First-principles data

We ran r2SCAN+rVV10 on the reaction Nb-O + H2S → Nb-SH + H-O of one molecule with one Nb-O bond in vitreous Nb2O5 (at one 1.94 Å bond picked as typical, with the attacked Nb bonded to 7 O, and the leaving O to 2 Nb at an angle of 166° to the bond, at the transition state) (remark: a learned potential made the glass; other bonds change too; the attacked bond doesn't fully break) and found that its attacked-Nb Bader charge is 2.79 e, its Bader charge on the leaving O atom is -1.14 e, its partial charge (Bader) on the molecule's S is -0.28 e and its transferred-H Bader charge is 0.37 e.